Calculated properties

## bare amorphous InGaZnO4, C atom (bonded to H, 2 C and Hf; one of 5 alike) of intact adsorbed HfCp(NMe2)3, coverage 0.86 per nm²
r²SCAN on r²SCAN+rVV10 geometries results
remark: one small patch, and a learned potential made the glass
net Bader charge of the carbon atom in the ground state: -0.23 e
Bader charge on core-ionised C, counting the hole's positive charge: -1.26 e
increase in the adsorbate's Bader electron population with the core hole (an overestimate of the charge transfer): 0.15

## amorphous SiO₂ with a surface OH density of 4.1 nm⁻², band of the bend of OH bonded to Si (mixed with the Si-O stretch of OH bonded to Si; the higher in wavenumber of 2 such; one mode per cell) at the reacting site before the step O-H* + O-HfCl3* → (O)2HfCl2* + HCl (earlier: HfCl4 binds at O-H and loses Cl as HCl), 1.5 nm² supercell
rev-vdW-DF2 results
remark: such values missed their lab check in r2SCAN+rVV10; one small patch, and a learned potential made the glass
band position (harmonic approximation): 927 cm⁻¹